First-principles data

- amorphous Ga-Zn oxide (Ga:Zn = 2:1), Ga atom (bonded to 4 O at 1.85 to 1.91 Å), defect-free, quenched sample 7: r2SCAN (remark: such values missed their lab check; a learned potential made the glass) ⁷¹Ga quadrupole coupling C_Q (eQV_zz/h) -13.2 MHz, electric-field-gradient (EFG) asymmetry η 0.81
- 3C-gallium phosphide, iridium substitutional on gallium, spin-polarized, total moment 3 μB at charge state -1 and 2 μB at charge state -2: HSE06 (remark: the spin is unsure; such barriers missed their lab check, and real ones can be far lower) Marcus-theory energy barrier to electron capture, initial charge -1 0.05 eV
- excess chlorine atom in a-Mo₂C, averaged over supercells, no ZPE correction: RPBE on rescaled r2SCAN geometries (remark: not checked against measurements; an unconverged hop may be higher; for H in metallic glasses such barriers are mostly above the measured ones; a learned potential made the glass) per-atom activation energy of the permeation coefficient with Cl₂ gas as the reference state 4.56 eV
- h-BN-like BeO with 8.33% Mg substitution on the cation sublattice, layers constrained to be planar, no applied stress, one SQS realization with cell contents Be₄₄Mg₄O₄₈: HSE06 on r2SCAN+rVV10 geometries (remark: not checked against measurements) VBO vs. wurtzite phase, anion-site alignment 0.11 eV, conduction-band offset relative to the wurtzite phase, aligned at the anions -1.26 eV
- beta-silicon nitride, aluminum substitutional on silicon adjacent to a titanium substitutional on silicon, charge 0, spin 1/2, about C1 symmetry, nucleus: Si with 4 N at 1.72 to 1.77 Å, 1.77 Å from the atom with the most spin, the lower in isotropic coupling's size of 2 such: DD-PBE0 on HSE06 geometries (remark: the isotropic part lacks core polarization) ²⁹Si a_iso 24.8 MHz, A_dip(²⁹Si) (A∥ = A_iso + 2A_dip) 0.22 MHz
- gaseous VHEt3⁻, triplet, anion of: triethylhydridovanadium: ωB97X-D3(BJ) zero-point energy correction 5.293 eV
- amorphous 3:2:1 indium-gallium-zinc oxide, In atom (bonded to 5 O; to 6 O without the defect; 3.88 Å from the defect) at an O vacancy (charge +2; the missing O was bonded to 1 In, 1 Ga and 1 Zn; nearest metals Ga at 2.1 Å, Zn at 2.1 Å, In at 2.2 Å, Ga at 3.1 Å and Ga at 3.3 Å): LAK on r2SCAN geometries (remark: such values missed their lab check, which had only other elements; a learned potential made the glass) ¹¹⁵In nuclear quadrupole coupling constant (C_Q) -116 MHz
- TS2 (Si–Ge bond cleavage, SiGe model cluster Si(OH)₃-Ge(GeH₃)₃, aqueous F⁻ etchant), 3 further explicit waters, etchant at 1 mol/L, associative path; at this point: Si-Ge breaks: B3LYP-D4/C-PCM distance between the central Si and the leaving Ge 2.855 Å, magnitude of the unstable-mode frequency 66 cm-1